DFT results

crystal; system; theory; remark; log10(sr) at 300 °C, with sr the reactive sticking coefficient without blocking by the layer
reaction HCOOH* → HCO* + OH* on Ru(0001) precovered with 1.3 PhEt per nm²; 1.59 nm² cell, PhEt: ethylbenzene; harmonic transition-state theory on optB88-vdW//rev-vdW-DF2; "the same calculation in rev-vdW-DF2 missed its lab check on clean surfaces' barriers; any barrier to entering the layer is left out"; 0.0